crystal & symmetry & functional & result \\
\hline
NaCl-type ScBi & - & GGA-PBEsol & constant-volume pressure rise per kelvin at 300 K from DFT-PBEsol 2.27 MPa/K; abs((∂p/∂T)_V) (PBEsol, 300 K) 2.27 MPa/K \\
Y2PaC2H3 & R-3m & GGA-PBEsol & constant-volume pressure rise per kelvin at 300 K from DFT-PBEsol 3.79 MPa/K; absolute value of the average CLTE at 300 K, calculated with PBEsol 9.3 ×10⁻⁶ K⁻¹ \\
Th2IrGe2 & C2/m & GGA-PBEsol & constant-volume pressure rise per kelvin at 300 K from DFT-PBEsol 2.83 MPa/K; abs((∂p/∂T)_V) (PBEsol, 300 K) 2.83 MPa/K \\
HfTi2N & Cmmm & GGA-PBEsol & constant-volume pressure rise per kelvin at 300 K from DFT-PBEsol 2.72 MPa/K; absolute value of the average CLTE at 300 K, calculated with PBEsol 5.9 ×10⁻⁶ K⁻¹ \\
Zn2Al & Cmmm & GGA-PBEsol & constant-volume pressure rise per kelvin at 300 K from DFT-PBEsol 6.01 MPa/K; squared average CLTE at 300 K multiplied by the bulk modulus (DFT-PBEsol) 44.9 J/(m³ K²) \\
NbSiSb & P4/nmm & GGA-PBEsol & constant-volume pressure rise per kelvin at 300 K from DFT-PBEsol 3.36 MPa/K; absolute value of the average CLTE at 300 K, calculated with PBEsol 7.8 ×10⁻⁶ K⁻¹ \\
Zr2SnSb3 & P-4m2 & GGA-PBEsol & constant-volume pressure rise per kelvin at 300 K from DFT-PBEsol 3.07 MPa/K \\
Th2Ge & I4/mcm & GGA-PBEsol & constant-volume pressure rise per kelvin at 300 K from DFT-PBEsol 1.93 MPa/K; abs((∂p/∂T)_V) (PBEsol, 300 K) 1.93 MPa/K \\
TaB & I41/amd & GGA-PBEsol & constant-volume pressure rise per kelvin at 300 K from DFT-PBEsol 4.47 MPa/K; absolute value of the average CLTE at 300 K, calculated with PBEsol 5.0 ×10⁻⁶ K⁻¹ \\